DFT results

DFT (PBE) run on AlTaO4 (space group P2/c), (001) surface, 4.9 Å film finished: nearest-neighbor distance averaged over all atoms = 1.841 angstrom, slab thickness d between the centres of the outermost atoms = 4.074 angstrom, minimum nearest-neighbour distance = 1.823 angstrom
DFT (PBEsol) run on Y2Re4SiGeC2 (space group Amm2) finished: density of electronic states g(E) within roughly 0.4 eV on either side of the Fermi level = 0.515 states/eV per atom
SevenNet-0 (machine-learned potential) run on TiNiSi2 (space group P4/mmm), neutral vacancy on the Ni sublattice (V_Ni), supercell size: 32 atoms, reference: pure elements (remark: doubtful: it relaxed to a cell whose proportions differ from the given one's by over 8%) finished: defect formation energy = 0.7 eV
revPBE run on beta-NiMn finished: density of electronic states g(E) within roughly 0.2 eV on either side of the Fermi level = 0.720 states/eV per atom, ⟨v_F⟩ = 3.597 10⁵ m/s, spin polarisation in the vicinity of the Fermi level = -61.47 %, maximum local spin moment = 3.575 μ_B
DFT (PBEsol) run on cubic Ag2O (space group Pn-3m), (111) surface, 13.6 Å film finished: nearest-neighbor distance averaged over all atoms = 2.040 angstrom, slab thickness d between the centres of the outermost atoms = 12.17 angstrom, minimum nearest-neighbour distance = 2.015 angstrom
rSCAN run on Ge2Si (space group P3m1), Ga substitutional on Si (Ga_Si) (site 1 of 2), +4.5% (0001) biaxial strain ({111} of the parent cubic lattice), 1 out of 8 replaced (remark: doubtful: it includes the strain energy of another functional's geometry) finished: ΔE_sub = 0.1 eV
DFT-LDA run on NbW3S4Se4 (space group Cm) finished: density of electronic states g(E) within roughly 0.4 eV on either side of the Fermi level = 0.350 states/eV per atom
DFT (r2SCAN) run on chromium gallium carbide MAX phase (space group P63/mmc), N substitutional on C (N_C), doped with 12.5% nitrogen finished: a-axis lattice constant = 2.855 angstrom, unit-cell edge length c = 12.40 angstrom, mean dopant–neighbour distance over the 6 closest atoms = 1.946 angstrom, relative variation of the volume per atom = 0.066 %
PBE+D3(BJ) run on MoSSe (space group C2/m) finished: volume per atom = 19 A^3/atom
PET-OMat-S (machine-learned potential) run on Pt2Ni2Pd (space group Cm) finished: volume per atom = 14 A^3/atom
DFT (PBEsol) run on HfCd, slab cut parallel to the (110) plane, approx. thickness: 9 Å, orientation: {100} (parent cubic basis), substitution: Ga for outermost Cd finished: calculated bandgap energy = 0.0 eV
DFT (r2SCAN) run on PtGa4 (110) surface (space group Ccce), thickness t = 5.0 Å (remark: doubtful: it includes the strain energy of another functional's geometry) finished: γ_surf = 0.7 J m⁻²
HSE06@PBE run on Li3N (space group P6/mmm), (11-20) surface, 12.6 Å film finished: ionization potential (IP) = 4.4 eV
rev-vdW-DF2 run on TiMoAl6 (space group C2/m), neutral vacancy on the Al sublattice (V_Al) (next to 8 Al, 2 Mo and 2 Ti), supercell size: 24 atoms, reference: pure elements (remark: doubtful: it includes the strain energy of another functional's geometry) finished: defect formation energy = 1.7 eV
PBE0 run on Al2TaNbN4O2 (space group P1), neutral N vacancy (site 1 of 4), 30-atom cell finished: calculated E_gap (HOMO-LUMO) = 1.851 eV, total magnetic moment per cell = 1 μ_B, maximum local spin moment = 0.159 μ_B
PET-OMat-S+D3(BJ) (machine-learned potential) run on In2SbAs (space group P-4m2) finished: volume per atom = 32 A^3/atom
DFT (PBE) run on Al2Ni (11-20) surface (space group P-3m1), thickness t = 9.7 Å finished: WF = 4.2 eV
PBE+D3 run on Ga2AlPAs2 (space group I-4m2) (remark: doubtful: it includes the strain energy of another functional's geometry) finished: heat of formation = -0.4 eV per atom
HSE06@PBE run on CdZnSeTe (11-20) surface (space group P3m1), thickness t = 6.5 Å finished: electron affinity χ = 3.7 eV
HSE06@PBE run on monoclinic GaTe (space group C2/m), sheet, 2 layers finished: electron affinity χ = 3.4 eV
DFT (r2SCAN) run on lithium calcium orthosilicate (100) surface (space group I-42m), thickness t = 12.6 Å (remark: doubtful: the cell may not be fully relaxed) finished: electron affinity χ = 2.8 eV
DFT (r2SCAN) run on Fe3CoB2 (space group Fmm2) finished: density of electronic states g(E) within roughly 0.2 eV on either side of the Fermi level = 0.531 states/eV per atom, spin polarisation in the vicinity of the Fermi level = -57.97 %, maximum local spin moment = 2.497 μ_B
PET-MAD-S 1.6 (machine-learned potential) run on Ta2NbC3 (space group Immm) finished: volume per atom = 11 A^3/atom
DFT (PBEsol) run on Mg4CdS5 (100) surface (space group I-4m2), thickness t = 6.0 Å finished: nearest-neighbor distance averaged over all atoms = 2.403 angstrom, slab thickness d between the centres of the outermost atoms = 4.401 angstrom, minimum nearest-neighbour distance = 2.365 angstrom
EAM (force field) run on Pt3Au (space group C2/c), (001) surface, 4.6 Å film finished: γ_surf = 1.1 J m⁻²
WC run on In2CS (11-20) surface (space group R3m), thickness t = 11.5 Å finished: electron affinity χ = 4.4 eV
LAK run on bcc vanadium metal finished: density of electronic states g(E) within roughly 0.4 eV on either side of the Fermi level = 1.537 states/eV per atom
PET-OMAD-S (machine-learned potential) run on TiTaGe2Si2 (space group C2), (100) surface, 8.5 Å film finished: γ_surf = 1.8 J m⁻²
MACE-MPA-0 (machine-learned potential) run on YLuSi2O7 (space group C2) finished: heat of formation = -3.4 eV per atom
AM05 run on molybdenum, slab cut parallel to the (111) plane, around 8 angstroms thick, outermost molybdenum swapped out for tungsten finished: WF = 4.1 eV
DFT (PBEsol) run on HfSSe, Sb substitutional on Se (Sb_Se) in a sheet, substituted fraction x = 1/12 finished: WF = 5.5 eV
DFT (PBE) run on corundum-type diindium trioxide (space group R-3c) finished: heat of formation = -1.6 eV per atom [measured: formation enthalpy = -925.92 kJ/mol (α, 298 K)]